Simulation summary

r²SCAN+rVV10 run on otherwise H-passivated Si(110) surface, reaction Cl* + H* → HCl(g) (recombinative desorption) at two bonded surface atoms (Si-Cl and Ge-H), surface supercell of 1.25 nm² finished: zero-point correction to the activation barrier = -0.07 eV, zero-point correction to the reaction energy (to the separated products) = -0.08 eV
r²SCAN+rVV10 run on Si(001)-(2×1):H surface, apart from the reacting sites, reaction SiH2Cl2(g) → SiHCl2* + H* (dissociative adsorption) at the two atoms of one dimer (bare Si and bare Si), surface supercell of 2.36 nm² finished: zero-point correction to the activation barrier (from the adsorbed state) = -0.01 eV, zero-point correction to the transition-state energy (relative to the separated reactants) = -0.01 eV, zero-point correction to the adsorption energy before reaction = 0.00 eV, zero-point correction to the reaction energy (from the separated reactants to the product) = 0.02 eV
r²SCAN+rVV10 run on α-cristobalite SiO2(101) with single silanols (one OH per surface Si) at 4.9 per nm², reaction OH* + EtSH → SEt* + H2O (surface group's replacement), surface supercell of 1.63 nm² finished: zero-point correction to the activation barrier (from the adsorbed state) = -0.06 eV, zero-point correction to the transition-state energy (relative to the separated reactants) = -0.01 eV, zero-point correction to the adsorption energy before reaction = 0.05 eV, zero-point correction to the reaction energy (from the separated reactants to the separated products) = 0.01 eV
r²SCAN+rVV10 run on H-passivated In0.5Ga0.5P(001) with a 2×2 reconstruction, reaction SiH4(g) + H* → SiH3* + H2(g) (exchange with a surface group; the molecule's H atom bonds to the surface group's H atom, and the rest of the molecule stays on the surface) at a surface P atom, one H atom per surface dimer, 1.28 nm² supercell (remark: one random arrangement of the alloy) finished: zero-point correction to the activation barrier (from the adsorbed state) = -0.04 eV, zero-point correction to the transition-state energy (relative to the separated reactants) = -0.01 eV, zero-point correction to the adsorption energy before reaction = 0.04 eV, zero-point correction to the reaction energy (from the separated reactants to the separated products) = -0.12 eV
r²SCAN+rVV10 run on Ge(110), with one H on each top Ge atom, etch step (*Ge)(*GeH)2GeH + H2O(g) + NH3(g) → (*Ge)(*GeH)2Ge(OH) + H2(g) + NH3(g) (H2O replacing H, with NH3 as the proton's relay), 1.36 nm² cell finished: zero-point correction to the activation barrier (from the adsorbed state) = -0.06 eV, zero-point correction to the transition-state energy (relative to the separated reactants) = 0.07 eV, zero-point correction to the co-adsorption energy of both molecules before reaction = 0.12 eV, zero-point correction to the reaction energy (from the separated reactants to the separated products) = -0.15 eV
r²SCAN+rVV10 run on TiN(111), with a full layer of O in the places of the next N, and H on one O in three, reaction O-H* + MoO2Cl2 → O-MoO2Cl* + HCl (first ligand exchange), surface supercell of 0.93 nm² (remark: the path was followed in a higher electronic state) finished: zero-point correction to the activation barrier (from the adsorbed state) = -0.09 eV, zero-point correction to the adsorption energy before reaction = 0.00 eV
r²SCAN+rVV10 run on clean AlN(000-1)-2×2 with Al adatoms, reaction H2O(g) → OH* + H* (dissociative adsorption; OH goes to the Al adatom and H to the N rest atom) at an adatom and the nearest rest atom (bare Al and bare N), 1.00 nm² cell finished: zero-point correction to the activation barrier (from the adsorbed state) = -0.06 eV, zero-point correction to the transition-state energy (relative to the separated reactants) = 0.04 eV, zero-point correction to the adsorption energy before reaction = 0.10 eV, zero-point correction to the reaction energy (from the separated reactants to the product) = 0.08 eV
r²SCAN+rVV10 run on Pt(111) bearing 0.9 terrace Br per nm², etch step *Pt + *Br → PtBr(g) (the Pt is an adatom, and takes Br from the terrace), cell area 1.07 nm² (remark: another form of the site takes a further ligand with no barrier; its electronic state is in doubt; the saddle may be that of another motion) finished: zero-point correction to the activation barrier = -0.01 eV
r²SCAN+rVV10 run on GaN(0001) surface with spectator H adatoms away from the reaction site, reaction Ga(CH3)3(g) + NH2* → NH(Ga(CH3)2)* + CH4(g) (exchange with a surface group; the two bonds swap partners) at a surface Ga atom, three out of four top-layer atoms carry H, as does an Ga next to the site, 1.05 nm² simulation cell (remark: other bonds change too; the surface rearranged as it relaxed) finished: zero-point correction to the activation barrier (from the start of the path) = -0.18 eV, zero-point correction to the transition-state energy (relative to the separated reactants) = -0.09 eV, zero-point correction to the reaction energy (from the separated reactants to the separated products) = -0.03 eV
r²SCAN+rVV10 run on otherwise clean Si(001)-(2×1) with one P substituent in the nearest equivalent top site unbonded to the site, reaction SiH2Cl* → SiHCl* + H* (decomposition of an adsorbed fragment; the group's H moves to a surface Si atom that is three or more bonds from its site, and its Si atom bonds to a surface Si atom that is two bonds from its site) at the two atoms of one dimer (Si-SiH2Cl and Si-Cl), surface supercell of 2.36 nm² (remark: a bare dimer is flat rather than buckled in some state; its electronic state is in doubt) finished: zero-point correction to the activation barrier = -0.09 eV
r²SCAN+rVV10 run on otherwise H-passivated Ge(110) surface, reaction Cl* + H* → HCl(g) (recombinative desorption) at two bonded surface atoms (Ge-Cl and Sn-H), surface supercell of 1.36 nm² finished: zero-point correction to the activation barrier = -0.08 eV, zero-point correction to the reaction energy (to the separated products) = -0.04 eV
r²SCAN+rVV10 run on fluorinated rutile GeO2(110), with 5.6 terminal F and 5.6 bridging F per nm², etch step *GeF + *O + HF(g) + H2O(g) → *GeF-F + *O-H + H2O(g) (HF splitting its H-F bond over GeF and O, with H2O as the proton's relay), 1.07 nm² cell (remark: other bonds change too; sensitive to the slab's thickness) finished: zero-point correction to the activation barrier (from the adsorbed state) = -0.02 eV, zero-point correction to the transition-state energy (relative to the separated reactants) = 0.14 eV, zero-point correction to the reaction energy (from the separated reactants to the separated products) = 0.10 eV
r²SCAN+rVV10 run on α-phase Al2O3(0001) surface after hydroxylation, with an areal density of bridging OH of 15.3 nm⁻², reaction O-AlMe(OiPr)* → O-AlMe(OH)* + MeCH=CH2 (alkene elimination; following O-H* + AlMe2(OiPr) → O-AlMe(OiPr)* + CH4; the grafted Al is bonded to one O and one OH of the surface), surface supercell of 1.37 nm² finished: zero-point correction to the activation barrier = -0.08 eV, zero-point correction to the reaction energy (to the separated products) = -0.13 eV
r²SCAN+rVV10 run on bixbyite Y2O3(111) with a bridging hydroxyl coverage of 3.1 OH/nm², reaction OH* + aniline → NHPh* + H2O (surface group's replacement), surface supercell of 1.94 nm² finished: zero-point correction to the activation barrier (from the adsorbed state) = -0.04 eV, zero-point correction to the transition-state energy (relative to the separated reactants) = -0.02 eV, zero-point correction to the adsorption energy before reaction = 0.02 eV
r²SCAN+rVV10 run on Mo(110) with 8.0 F per nm² on its terrace, etch step *MoF4 + *F → MoF5(g) (the Mo is an adatom, and takes F from the terrace), 1.12 nm² cell finished: zero-point correction to the activation barrier = 0.01 eV
r²SCAN+rVV10 run on fluorinated w-ZnO(10-10) (11.9 F/nm²), ligand transfer F* + SiHCl(CH3)2 → H* + SiFCl(CH3)2, which hands H to a top Zn atom (originally bonded to 4 F and 1 O), cell area 1.34 nm² (remark: other bonds change too; the surface is metastable, as it has a lower form) finished: zero-point correction to the activation barrier (from the adsorbed state) = -0.03 eV, zero-point correction to the transition-state energy (relative to the separated reactants) = 0.01 eV, zero-point correction to the reaction energy (from the separated reactants to the separated products) = -0.02 eV
r²SCAN+rVV10 run on hydroxylated monoclinic ZrO2(-111), with 4.5 bridging OH per nm², reaction O-H* + Zr(NEtMe)4 → O-Zr(NEtMe)3* + HNEtMe (first ligand exchange), 1.33 nm² cell (remark: crowded by its periodic images) finished: zero-point correction to the activation barrier (from the adsorbed state) = -0.10 eV, zero-point correction to the transition-state energy (relative to the separated reactants) = -0.08 eV